Formula	Space group	Case	Method	Remark	Result
rhombohedral KIBr<sub>2</sub>	#166	-	DFT-PBEsol	doubtful	hole conductivity effective mass (directional harmonic mean) 1.836 mₑ
monoclinic ordered SrMgSi<sub>0.5</sub>Ge<sub>0.5</sub>	#11	-	r²SCAN+SOC	-	electronic DOS in a window of about ±0.4 eV centered on the Fermi energy 0.081 states/eV per atom
Ti3NbN2	Imma	-	DFT-r2SCAN	-	electronic DOS in a window of about ±0.4 eV centered on the Fermi energy 0.493 states/eV per atom
orthorhombic ordered La<sub>2</sub>Y<sub>2</sub>Sn<sub>0.5</sub>Ge<sub>1.5</sub>C	#38	-	MACE-MPA-0 (machine-learned potential)	without LO-TO splitting	ω<sub>max</sub>(Γ) 513 1/cm
KAlSe2	I4/mcm	-	DFT-HSE06	doubtful: it includes the strain energy of another functional's geometry	ΔE<sub>f</sub> -1.3 eV per atom
cubic CaSiS<sub>3</sub>	#221	-	WC	-	electronic DOS in a window of about ±0.2 eV centered on the Fermi energy 0.372 states/eV per atom; G<sub>VRH</sub> 41.18 GPa; Hill-averaged Young's modulus 105.0 GPa; elastic modulus C<sub>11</sub> 137.3 GPa; elastic modulus C<sub>12</sub> 48.29 GPa; elastic modulus C<sub>44</sub> 39.09 GPa
orthorhombic Ca<sub>2</sub>Ga<sub>2</sub>O<sub>5</sub>	#46	(001) biaxial strain, ε<sub>∥</sub> = +2%, ε<sub>⊥</sub> = 0	DFT-PBEsol	-	computed band gap 1.9 eV
monoclinic ordered Ga<sub>0.5</sub>Al<sub>0.5</sub>P<sub>0.5</sub>Sb<sub>0.5</sub>	#10	-	MS0	-	V/N 25 A^3/atom
CrPt4RhP	P4/mmm	-	PET-OMat-S (machine-learned potential)	-	G<sub>VRH</sub> 74.53 GPa; Hill-averaged Young's modulus 198.0 GPa; elastic modulus C<sub>11</sub> 278.9 GPa; elastic modulus C<sub>12</sub> 182.0 GPa; elastic modulus C<sub>13</sub> 134.3 GPa; elastic modulus C<sub>33</sub> 278.3 GPa
cubic Si<sub>3</sub>As<sub>4</sub>	#215	uniaxial [111] strain of -4.5%	PBE0	-	computed band gap 1.3 eV
tetragonal MnPd<sub>2</sub>Ag	#123	under 16 GPa	DFT-HSE06	-	computed band gap 0.0 eV
rhombohedral Y<sub>3</sub>AsO<sub>6</sub>	#148	-	AM05	doubtful: it includes the strain energy of another functional's geometry	ΔE<sub>f</sub> -2.9 eV per atom